Compound & Symmetry & Theory & Average volume per atom [A^3/atom] \\
\hline
Eu2YTaO7 & Cmcm & r²SCAN & 13.6 \\
InMgSc & P6$_{3}$/mmc & r²SCAN & 22.1 \\
Ag4Br2Cl5 & P-1 & r²SCAN+rVV10 & 25.4 \\
SnIn$_{3}$La$_{4}$ & Pmm2 & r²SCAN & 33.0 \\
SrTiTaIr2 & I-4m2 & r²SCAN & 20.7 \\
Bi$_{2}$IrZr$_{4}$ & I4/mcm & r²SCAN & 24.1 \\
C$_{18}$H$_{12}$N$_{2}$O$_{2}$Pt & P2$_{1}$/c & r²SCAN+rVV10 & 9.6 \\
Bi$_{3}$Zr$_{5}$ & P6$_{3}$/mcm & r²SCAN & 23.9 \\
GaWCo$_{2}$ & P4/mmm & r²SCAN & 12.5 \\
CuK$_{3}$O$_{2}$ & P4$_{1}$2$_{1}$2 & r²SCAN & 20.1 \\
AuLaAs$_{2}$ & Pnma & r²SCAN & 22.8 \\
Cs2LiPuCl6 & Fm-3m & r²SCAN+U & 30.0 \\